DFT results

With r2SCAN, we obtain for an O atom (bonded to 2 In and 1 Ga; 3.27 Å from the defect) at interstitial H (charge +1; as a hydroxyl; nearest metals Zn at 2.6 Å, Zn at 2.6 Å, Zn at 2.7 Å, In at 2.9 Å and Ga at 3.1 Å) in a-InGaZnO$_{4}$ obtained at a quenching rate of 270 K ps⁻¹ (remark: such values missed their lab check; a learned potential made the glass) an electric quadrupole coupling constant C_Q of the O-17 nucleus of 4.09 MHz and an EFG asymmetry parameter η of 0.86.